DFT results

compound	symmetry	theory	a [Å]	unit-cell edge length b [Å]	length of lattice vector c [Å]	crystallographic density D$_{x}$ [g/cm³]	average nearest-neighbour interatomic distance [Å]	shortest nearest-neighbor distance [Å]
Fe$_{5}$Ni$_{6}$Cu	Cmmm, orthorhombic	PBEsol	3.502	10.54	7.013	8.914	2.469	2.463